PET-OMat-S (machine-learned potential) run on tetragonal intermetallic Yb2Ni4SnPb (P4/mmm) finished: volume = 17 Å^3/atom
MACE-MPA-0 (machine-learned potential) run on orthorhombic titanium molybdenum silicide (Ti2Mo3Si3) (Ibam) finished: volume = 15 Å^3/atom